| compound | space group | system | theory | remark | result |
|---|---|---|---|---|---|
| W2TiMoS8 | P3m1 | V substituting for Mo, 1 in 4 | r2SCAN+rVV10+SOC | - | density of states within about 0.4 eV of the Fermi level 0.190 states/eV per atom |
| In4NAs3 | Amm2 | - | LDA | - | density of states within about 0.4 eV of the Fermi level 0.192 states/eV per atom |
| Sr2Zn4In3Ge | C222 | Hg substituting for Zn (site 2 of 3), 1 in 12 | v2-sregTM | - | density of states within about 0.4 eV of the Fermi level 0.363 states/eV per atom |
| orthorhombic YCo2In | No. 51 | - | r2SCAN | - | density of states within about 0.4 eV of the Fermi level 0.691 states/eV per atom; spin polarisation near the Fermi level -33.24 %; largest spin moment on one atom 1.888 μB |
| orthorhombic Ba2PtSi | No. 38 | - | HSE12s | - | density of states within about 0.4 eV of the Fermi level 0.479 states/eV per atom |
| hexagonal Ti3FeAl3Si2 | No. 189 | substitutional vanadium impurity at the Ti site, 5.56% V doping | LDA | - | density of states within about 0.4 eV of the Fermi level 0.768 states/eV per atom |
| orthorhombic Y2TaPt4Ge3 | No. 21 | - | HSE12s | - | density of states within about 0.4 eV of the Fermi level 0.440 states/eV per atom |
| Ca3Au4Ge2 | C2/m | - | HSE06 | - | density of states within about 0.4 eV of the Fermi level 0.358 states/eV per atom |
| Nb4ZnAlC2 | P-6m2 | Ta substituting for Nb (site 1 of 2), 1 in 16 | HSE06 | - | density of states within about 0.4 eV of the Fermi level 0.355 states/eV per atom |
| hexagonal NbCo | No. 194 | - | PBEsol | - | density of states within about 0.4 eV of the Fermi level 1.196 states/eV per atom |
| tetragonal TiNi6Ga | No. 123 | - | r2SCAN | - | density of states within about 0.4 eV of the Fermi level 0.750 states/eV per atom |
| trigonal niobium diboride | No. 164 | substitutional Pb impurity at the Nb site (Pb(Nb)), substituted fraction x = 1/18 | OFR2 | - | density of states within about 0.4 eV of the Fermi level 0.349 states/eV per atom |
| hexagonal Zr3Ti3GaBi2 | No. 189 | - | r2SCAN | - | density of states within about 0.4 eV of the Fermi level 0.456 states/eV per atom |
| triclinic SrNi10Au2B6 | No. 1 | dopants far apart | r2SCAN-L | - | density of states within about 0.4 eV of the Fermi level 0.458 states/eV per atom |
| tetragonal La2TiIr4Ge3 | No. 115 | neutral Ge vacancy (V(Ge)) (4-fold site), cell size N_atoms = 30 | r2SCAN | doubtful: the average over energy may be far from the value at the Fermi level itself, and can even change the other way | density of states within about 0.4 eV of the Fermi level 0.583 states/eV per atom |
| NiAs-type palladium monotelluride | - | substitutional Bi impurity at the Pd site (Bi(Pd)), 12.5% Bi doping | optB86b-vdW | - | density of states within about 0.4 eV of the Fermi level 0.558 states/eV per atom |